Simulation summary

r²SCAN shifted to the HSE06 gap predicts that Rb2RaTa2O7 in I4/mmm has an ordinary refractive index at 589 nm of 2.02 and a refractive index n in the crystallographic c direction at λ = 589 nm of 2.05.
r²SCAN shifted to the HSE06 gap gives triclinic Ca$_5$Ti$_2$N$_6$ in #2 an index of refraction at 589 nm for light polarized 52° from the c-axis of 2.47, an index of refraction at 589 nm for light polarized 38° from the c-axis of 2.56 and a refractive index at 589 nm in a direction 21° from the a axis of 2.60.
r²SCAN+rVV10 shifted to the HSE06 gap gives monoclinic ErICl$_2$ in #12 an index of refraction at 589 nm for light polarized 38° from the c-axis of 1.85, a refractive index at 589 nm in a direction 49° from the a axis of 1.95 and a refractive index along the b axis at 589 nm of 1.96.
r²SCAN shifted to the HSE06 gap gives trigonal SrCu$_2$Se$_2$ in #164 an ordinary refractive index at 589 nm of 3.01 and a refractive index n in the crystallographic c direction at λ = 589 nm of 3.07.
r²SCAN+U+rVV10 shifted to the HSE06 gap gives trigonal V$_3$Si$_2$O$_5$(OH)$_4$ in #157 an ordinary refractive index at 589 nm of 1.76 and a refractive index n in the crystallographic c direction at λ = 589 nm of 1.74.
r²SCAN shifted to the HSE06 gap predicts that tetragonal Bi$_2$Cu$_2$HfO$_4$S$_2$ in #139 has an ordinary refractive index at 589 nm of 3.26 and a refractive index n in the crystallographic c direction at λ = 589 nm of 3.23.
r²SCAN shifted to the HSE06 gap predicts that monoclinic Rb$_2$AgF$_3$ in #15 has a refractive index along the b axis at 589 nm of 1.52, a refractive index at 589 nm nearly normal to the bc plane of 1.52 and an index of refraction at 589 nm for light polarized 9° from the c-axis of 1.55.
r²SCAN+rVV10 shifted to the HSE06 gap predicts that C8H7Cl2N3S in P-1 has a refractive index at 589 nm in a direction 31° from the a axis of 1.57, an index of refraction at 21° to the b-axis for a wavelength of 589 nm of 1.99 and an index of refraction at 589 nm for light polarized 36° from the c-axis of 2.58.
r²SCAN shifted to the HSE06 gap predicts that tetragonal RaZrN$_2$ in #129 has an ordinary refractive index at 589 nm of 2.88 and a refractive index n in the crystallographic c direction at λ = 589 nm of 2.78.
r²SCAN+rVV10 shifted to the HSE06 gap gives rhombohedral K$_2$Na$_2$HgAs$_2$ in #166 an ordinary refractive index at 589 nm of 2.51 and a refractive index n in the crystallographic c direction at λ = 589 nm of 3.60.
r²SCAN shifted to the HSE06 gap predicts that monoclinic YAu$_2$(SO$_4$)$_4$ in #12 has a refractive index at 589 nm in a direction 12° from the a axis of 1.71, an index of refraction at 589 nm for light polarized 30° from the c-axis of 2.04 and a refractive index along the b axis at 589 nm of 2.15.
r²SCAN+rVV10 shifted to the HSE06 gap gives orthorhombic AsOF in #33 a real part of the refractive index for E ∥ a at 589 nm of 1.71, a refractive index along the b axis at 589 nm of 1.74 and a refractive index n in the crystallographic c direction at λ = 589 nm of 1.79.
r²SCAN+rVV10 shifted to the HSE06 gap gives monoclinic CsAgCu$_2$S$_2$ in #12 a refractive index along c* at a wavelength of 589 nm of 2.13, a real part of the refractive index for E ∥ a at 589 nm of 2.42 and a refractive index along the b axis at 589 nm of 2.49.
r²SCAN shifted to the HSE06 gap predicts that K2Os3WO12 in Cm has a refractive index at 589 nm in a direction 8° from the a axis of 2.42, a refractive index along the b axis at 589 nm of 1.89 and a n (λ = 589 nm, E nearly ⊥ ab) of 2.17.
r²SCAN shifted to the HSE06 gap gives phase Egg (AlSiO$_3$(OH)) a refractive index at 589 nm in a direction 27° from the a axis of 1.70, a refractive index along the b axis at 589 nm of 1.72 and an index of refraction at 589 nm for light polarized 13° from the c-axis of 1.72. Experimentally, AlSiO3(OH) (pianlinite) has a refractive index of 1.539 (at 589 nm, single value).
r²SCAN shifted to the HSE06 gap predicts that CdZr2TeO8 in Cmmm has a real part of the refractive index for E ∥ a at 589 nm of 2.02, a refractive index along the b axis at 589 nm of 1.99 and a refractive index n in the crystallographic c direction at λ = 589 nm of 2.10.